Calculations on a ferroelectric Pca2_1 HfO₂(001) film sandwiched between W(110) electrodes under short-circuit conditions (8 cation planes thick, bcc W strained to fit the film, abrupt single-domain model, polarization counted from cubic fluorite, with 1/2 O removed for each outermost cation at its top interface, polarized away from the top interface, at the interface that the polarization points toward) with r²SCAN+rVV10 (remark: not checked against measurements) yield a N_contacts/A for O(film)–W(electrode) of 8.9 per nm², a shortest O(film)–W(electrode) distance of 2.02 Å, a mean separation of film O and electrode W atoms in contact across the interface of 2.11 Å, a N_contacts/A for Hf(film)–W(electrode) of 30.6 per nm², a shortest Hf(film)–W(electrode) distance of 2.81 Å and a mean separation of film Hf and electrode W atoms in contact across the interface of 3.27 Å.
Calculations on a ferroelectric Pca2_1 Hf₀.₅Zr₀.₅O₂(001) film sandwiched between W(110) electrodes under short-circuit conditions (8 cation planes thick, ordered alloy, bcc W strained to fit the film, abrupt single-domain model, polarization counted from cubic fluorite, with Zr in place of all the outermost cations at its top interface, polarized away from the top interface, at the interface that the polarization points away from) with r²SCAN+rVV10 (remark: not checked against measurements) yield a N_contacts/A for O(film)–W(electrode) of 18.9 per nm², a shortest O(film)–W(electrode) distance of 2.06 Å, a mean separation of film O and electrode W atoms in contact across the interface of 2.17 Å, a N_contacts/A for Zr(film)–W(electrode) of 27.8 per nm², a shortest Zr(film)–W(electrode) distance of 2.95 Å and a mean separation of film Zr and electrode W atoms in contact across the interface of 3.45 Å.